α-cristobalite SiO2(101) surface with 4.9 single silanol groups per nm², band of the Si-O stretch of OH bonded to Si (the lower in wavenumber of 2 such; 2 modes per cell) at the reacting site after the step O-SiMe3* + Sn(NMe2)4 → O-Sn(NMe2)3* + SiMe3(NMe2) (earlier: SiMe3(NMe2) binds at O-H and loses NMe2 as HNMe2), 1.6 nm² per periodic cell by r2SCAN+rVV10 (remark: not checked against measurements; the product may have lower forms) -> integrated IR absorption intensity per cell, polarised along the surface normal 35 km/mol